La2Zr2O7 pyrochlore, T = 300 K by DFT-r2SCAN => cubic forces at classical thermal displacements percent of harmonic 14, four phonon percent of heat carrying phonons scattering 18, tunnelling percent of conductivity 24